r2SCAN meta-GGA gives cobalt solute at the Σ5 (210)[001] coincidence-site-lattice symmetric tilt boundary in bcc niobium (substitutional at a Nb site 3.4 Å from the GB plane, one solute per 0.98 nm²) (remark: this method missed its lab check; the two sides sheared, so it depends on the coverage) a ΔE$_{seg}$ (bulk Nb substitutional reference, negative = exothermic segregation) of -0.06 eV.